DFT-PBEsol run on Cd3ZnHg2O6 in C2/m (remark: doubtful: the cell and its end members may not have kept one structure) finished: mixing enthalpy with respect to R-3m CdHgO2 and R-3m CdZnO2 = 54.97 meV atom⁻¹